Simulation summary

Crystal, Symmetry, Case, Method, (+1/0) thermodynamic transition level below the conduction band edge [eV]
CuGaOS, P21/c, Fe on Cu's site, r2SCAN with HSE06 band edges, 0.25